First-principles data

formula; case; functional; isotropic hyperfine parameter A_iso of ¹⁴N [MHz]; dipolar hyperfine coupling T of ¹⁴N (A∥ = A_iso + 2T) [MHz]; CQ(¹⁴N) [MHz]; ∫(ρ↑ − ρ↓) dV over the atom's Voronoi cell [electrons]
w-aluminum nitride; Ga_Al–S_N center, charge 0, spin 1/2, about Cs symmetry, nucleus: N with 3 Al at 1.86 to 1.88 Å and 1 Ga at 1.97 Å, 1.97 Å from the atom with the most spin; PBEsol on HSE06 geometries; 41.4; 2.37; 1.11; 0.062